Calculated properties

With r2SCAN, we obtain for Ge1 O7 Sc2 Si1 (space group Cm) a computed lowest direct band-gap energy E_dir of 5.180 eV. With EAM (force field), we obtain for MoSi2-type Ti2Pd (space group I4/mmm) (-1.5% uniaxial strain along [100]) a minimum optical phonon frequency ω_min at the Γ point (imaginary modes negative) of 181.0 cm⁻¹. With r2SCAN, we obtain for Ag1 Al1 Au1 Y1 (space group F-43m) a ΔEf of -0.57 eV per atom. With r2SCAN, we obtain for Cu1 Ni3 Pt2 (space group C2/m) a net magnetization of 0.47 μ_B/atom. With r2SCAN, we obtain for Al1 Ru1 W1 (space group I4mm) a crystallographic density Dx of 12.13 g/cm³, an average nearest-neighbor distance of 2.600 Å, an a-axis length of 2.942 Å, a c-axis lattice parameter of 9.866 Å and an average distance from the W site to its 14 nearest neighbors of 2.839 Å. Calculations on Ba2 O3 Zn1 (space group Immm) with LDA yield a computed lowest direct band-gap energy E_dir of 2.086 eV. With HSE06, we obtain for Zn2GeTe4 (space group I-42m) a minimum optical phonon frequency ω_min at the Γ point (imaginary modes negative) of 56.18 cm⁻¹. With HISS, we obtain for Ge3 S1 Se1 Te4 (space group P3m1) a computed band gap Eg of 0.00 eV. With HSE06, we obtain for P6 Si5 Sn1 (space group Cm) (remark: doubtful: it includes the strain energy of another functional's geometry) an E_mix (ref. SnP and SiP, both R3m) of 23.38 meV/atom. With rVV10, we obtain for Cl2 Hg1 O2 Sn2 (space group C2/m) a hole effective mass (harmonic mean over directions) of 1.121 m_0. Calculations on S1 Se3 Sn2 (space group C2) with HSE12s (remark: doubtful: it includes the strain energy of another functional's geometry) yield an E_mix (ref. SnSe2 and SnS2, both I-42d) of 1.847 meV/atom. Calculations on MoN2 (space group P63/mmc) with HSE06 yield a computed band gap Eg of 1.55 eV. With PBEsol, we obtain for LaPtGe2Al (space group I4mm) a D(E) averaged from about 0.2 eV below to about 0.2 eV above EF of 0.379 states/eV per atom, a Voigt–Reuss–Hill shear modulus of 43.12 GPa, a Young's modulus (Voigt–Reuss–Hill average) of 114.1 GPa, a stiffness matrix element C11 of 158.5 GPa, a stiffness matrix element C12 of 70.78 GPa and a stiffness matrix element C13 of 85.75 GPa. With PET-OMat-S (machine-learned potential), we obtain for Ge1 La2 Pt1 (space group Amm2) a ΔEf of -1.00 eV per atom. Calculations on Ga1 Li2 Te4 Tl1 (space group I-4) with r2SCAN yield a minimum optical phonon frequency ω_min at the Γ point (imaginary modes negative) of 41.02 cm⁻¹, an average high-frequency dielectric constant of 7.736 and a static refractive index n(0) averaged over directions of 2.781. Calculations on Cd3 S1 Se1 Te2 Zn1 (space group Cm) with HSE06 yield an atomic volume of 29.5 Å³ per atom. With OFR2, we obtain for α-SrSiO3 (space group C2/c) (+1.6% biaxial strain in the (100) plane, other dimensions held) a computed lowest direct band-gap energy E_dir of 4.610 eV. Calculations on V3Te (space group Pm-3m) with MACE-MPA-0 (machine-learned potential) yield a ΔEf of 0.06 eV per atom. With HLE17, we obtain for Ge1 Si3 Sn2 (space group I-4m2) a hole effective mass (harmonic mean over directions) of 0.086 m_0. Calculations on HfFe5 (space group F-43m) (+2.4% uniaxial strain along [110]) with PET-OMat-S (machine-learned potential) yield a minimum optical phonon frequency ω_min at the Γ point (imaginary modes negative) of 133.8 cm⁻¹. With HSE06+BSE, we obtain for F3 Na3 O3 Te1 (space group R3) (external pressure of 3 GPa) a lowest direct exciton binding energy of 2.328 eV and an energy of the first bright exciton of 3.449 eV. With TASK, we obtain for As2 Ba1 Hf1 O8 (space group C2/m) (remark: doubtful) an average electron effective mass of 0.94 m_0. With HSE12s, we obtain for Hg3 Mg3 Se5 Te1 (space group P3m1) a computed band gap Eg of 0.18 eV. With r2SCAN, we obtain for Se6 Te1 Zr2 (space group C2/m) a computed band gap Eg of 0.89 eV.